First-principles data

formula, theory, remark, hop frequency per pathway in the second easiest direction at 25 °C [s⁻¹], hop frequency per pathway in the second easiest direction at 100 °C [s⁻¹], hop frequency per pathway in the second easiest direction at 250 °C [s⁻¹], hop frequency per pathway in the second easiest direction at 400 °C [s⁻¹]
"a single Pt adatom on bare tetragonal W2N(001), of the β-Mo2N type", transition-state theory on r²SCAN+rVV10 with rev-vdW-DF2's prefactor, "this method missed its lab check on barriers; the slab's magnetism may be an artefact; the surface is metastable, as it has a lower form", 7.7e-18, 6.7e-12, 3.9e-05, 0.22
a single Cu adatom on Cu(110) under 3% of biaxial tension, transition-state theory on PBEsol with r²SCAN+rVV10's prefactor, not checked against measurements, 5e-10, 1.2e-05, 1.2, 670
"lone Ni ad-atom directly on GaN(10-10), with no layer in between", transition-state theory on PBEsol with r²SCAN+rVV10's prefactor, the same calculation in r2SCAN+rVV10 missed its lab check on barriers; functionals disagree on its spin, 2.4e-12, 1.8e-07, 0.068, 84
a single F adatom on bare AlN(10-10), transition-state theory on HSE06//r²SCAN+rVV10 with r²SCAN+rVV10's prefactor, the same calculation in r2SCAN+rVV10 missed its lab check on barriers, 2.6e-41, 1.9e-30, 4.5e-18, 3.3e-11
Ru(10-10) with a single Ru adatom, transition-state theory on PBEsol, the same calculation in r2SCAN+rVV10 missed its lab check on barriers; functionals disagree on its spin, 1.8e-10, 4.7e-06, 0.52, 320
single Cu adatom on bare rutile TiO2(110), transition-state theory on HSE06//r²SCAN+rVV10 with r²SCAN+rVV10's prefactor, the same calculation in r2SCAN+rVV10 missed its lab check on barriers; the program warned about an electronic state; may depend on the cell and k-mesh; depends on the slab's thickness, 3.8e-07, 0.0028, 71, 20000
molybdenum adatom on tungsten (211), transition-state theory on RPBE with PBEsol's prefactor, the same calculation in r2SCAN+rVV10 missed its lab check on barriers, 1.4e-31, 6.8e-23, 5.3e-13, 1.6e-07
single palladium adatom on the clean (100) surface of silicon with a p(2×2) buckled-dimer reconstruction, transition-state theory on r²SCAN+rVV10, this method missed its lab check on barriers, 31, 4400, 1.3e+06, 2.9e+07
"lone In ad-atom directly on InAs(110), with no layer in between", transition-state theory on r²SCAN+rVV10, this method missed its lab check on barriers, 1500, 95000, 1.1e+07, 1.5e+08